First-principles data

Task: estimate the DFT-PBEsol result for a neutral Sc vacancy defect (15-fold site) in orthorhombic Sc3IrO in Cmcm, no. 63 (30-atom simulation cell, with respect to the elemental phases).
Answer: E_f 2.57 eV

Q: What does WC give for the (100) surface of Ti8Si in I4/mmm (17.2 Å film)?
A: The density of states within about 0.2 eV of the Fermi energy is 1.276 states/eV per atom.

Q: What does WC give for the (11-20) surface of Ba2PdGe in R3m (4.5 Å film)?
A: The workfunction is 1.91 eV.

Task: estimate the hybrid DFT (HSE06) result for a Rh atom occupying a Pd lattice site in MoSi2-type Ti2Pd (substitution level 1/9).
Answer: density of states within about 0.4 eV of the Fermi energy 0.509 states/eV per atom

Task: estimate the DFT (r2SCAN) result for the (10-10) surface of Y3PtPd2Sn3 in P-62m (19.3 Å film).
Answer: density of states within about 0.2 eV of the Fermi energy 0.452 states/eV per atom

Task: estimate the hybrid DFT (HSE06) result for a neutral Nb vacancy defect (site 3 of 5) in tetragonal TiNb14Al in P4/mmm, no. 123 (32-atom simulation cell, with respect to the elemental phases) (remark: doubtful: it includes the strain energy of another functional's geometry).
Answer: E_f 3.25 eV

Q: What does DFT-PBEsol give for Zn substituting for In (next to 8 In, 2 La and 2 Y) in LaYIn6 in P4/mmm (1 in 24)?
A: The ΔE_sub is 0.49 eV.

Q: What does DFT (r2SCAN) give for Se substituting for O (next to 1 Si) in HfTi2SiO8 in P2 (1 in 16)?
A: The cell length a is 4.951 Å, the cell length b is 5.712 Å, the lattice parameter c is 4.806 Å, the avg. dopant–NN distance is 2.391 Å and the ΔV/V (per-atom volumes) is 10.13 %.

Q: What does DFT-PBEsol give for orthorhombic InPd4BiSb2 in Imm2, no. 44?
A: The K_0 is 116 GPa.

Q: What does r2SCAN+rVV10 give for the (110) surface of InSb-IV in Cmcm (4.3 Å film) (remark: doubtful: the cells may differ in a second way, such as a distortion that only some of them made, so their differences needn't come from the stated change)?
A: The density of states within about 0.2 eV of the Fermi energy is 0.486 states/eV per atom.

Q: What does hybrid DFT (HSE06) give for the tetragonal HfTi2C2N(110) surface in I4mm, no. 107 (thickness t = 6.6 Å)?
A: The density of states within about 0.2 eV of the Fermi energy is 0.206 states/eV per atom.

Task: estimate the DFT (r2SCAN) result for a neutral H interstitial in Fr2CdSe2 in Ibam (30-atom cell).
Answer: maximum host-atom displacement Δr_max 0.020 Å

Q: What does HISS+SOC give for a 2D form of hexagonal Ga2TeS in P63mc, no. 186 (4-layer slab) (remark: doubtful)?
A: The conduction band minimum below the vacuum level is 3.46 eV.

Q: What does PBEsol+D3 give for a neutral Mg vacancy defect in tetragonal RbKMgH4 in I4mm, no. 107 (63 atoms/cell)?
A: The net spin magnetization integrated over the cell is 1.993 Bohr magnetons and the maximum spin magnetic moment on a single atom is 0.197 Bohr magnetons.

Q: What does r2SCAN+D4 give for Te substituting for Se in Mg6S5Se in C2/m (1 in 6) (remark: doubtful: it includes the strain energy of another functional's geometry)?
A: The ΔE_sub is 1.60 eV.

Q: What does rVV10 give for a 2D form of rhombohedral VMn3Te8 in R-3m, no. 166 (2-layer slab)?
A: The workfunction is 4.90 eV.

Q: What does DFT (r2SCAN) give for cubic Ca6Si2NF in Fm-3m, no. 225?
A: The directionally averaged hole effective mass (harmonic mean) is 0.111 m0 and the 50th-percentile optical transition energy is 2.464 eV.

Q: What does DFT (r2SCAN) give for the tetragonal TiRh8(110) surface in I4/mmm, no. 139 (thickness t = 5.7 Å)?
A: The density of states within about 0.2 eV of the Fermi energy is 1.392 states/eV per atom.

Task: estimate the DFT-PBEsol result for monoclinic Zr3Ti5Si4 in Pm, no. 6.
Answer: formation energy per atom -0.73 eV atom⁻¹

Q: What does hybrid DFT (HSE06) give for the (101) surface of Hf5Ru4Zn in P4/mmm (12.6 Å film) (remark: doubtful)?
A: The density of states within about 0.2 eV of the Fermi energy is 0.306 states/eV per atom.

Q: What does hybrid DFT (HSE06) give for a Mn atom occupying a Si lattice site (6-fold site) in benitoite-type BaSi4O9 (substitution level 1/8)?
A: The calculated max. energy gap near E_F is 4.148 eV, the calculated highest occupied to lowest unoccupied eigenvalue gap is 4.148 eV, the net spin magnetization integrated over the cell is 3 Bohr magnetons and the maximum spin magnetic moment on a single atom is 2.715 Bohr magnetons.

Q: What does DFT (r2SCAN) give for orthorhombic Ag2SiTe3 in Imm2, no. 44?
A: The average volume per atom is 30.5 Å³/atom.

Task: estimate the WC result for the monoclinic MgCu5(100) surface in C2/m, no. 12 (thickness t = 3.9 Å).
Answer: workfunction 4.25 eV

Task: estimate the DFT (r2SCAN) result for a 2D form of ZrTeS4.
Answer: E_vac − E_VBM 6.23 eV

Q: What does optB86b-vdW give for a thin film exposing the (001) face of AuSn4 (thickness ~10 Å, In replacing the outermost Sn atoms)?
A: The workfunction is 4.00 eV.

Task: estimate the DFT-PBEsol result for orthorhombic Ti3MoCo2Si3 in Amm2, no. 38.
Answer: formation energy per atom -0.80 eV atom⁻¹

Q: What does DFT (r2SCAN) give for a neutral Al vacancy defect (site 3 of 4) in trigonal GaAlP2 in P3m1, no. 156 (48 atoms/cell)?
A: The net spin magnetization integrated over the cell is 2.999 Bohr magnetons and the maximum spin magnetic moment on a single atom is 0.415 Bohr magnetons.

Task: estimate the PET-MAD-S 1.6 (machine-learned potential) result for Zr2PdH2 in I4/mmm.
Answer: formation energy per atom -0.58 eV atom⁻¹

Q: What does rVV10 give for the tetragonal TaPd(100) surface in P4/nmm, no. 129 (thickness t = 6.6 Å)?
A: The density of states within about 0.2 eV of the Fermi energy is 1.313 states/eV per atom.

Q: What does DFT (r2SCAN) give for a Pb atom occupying a Cu lattice site in 2H-cuprous aluminate in P63/mmc, no. 194 (substitution level 1/8)?
A: The cell length a is 2.850 Å, the lattice parameter c is 11.62 Å, the average bond length at the dopant site (2 nearest neighbors) is 2.217 Å and the ΔV/V (per-atom volumes) is 3.277 %.

Q: What does hybrid DFT (HSE06) give for monoclinic OsBiSe in P21/c, no. 14?
A: The calculated energy band gap is 1.20 eV.

Task: estimate the HSE12s result for a 2D form of trigonal Sn2TeS6 in P-31m, no. 162 (1 ML).
Answer: conduction band minimum below the vacuum level 4.82 eV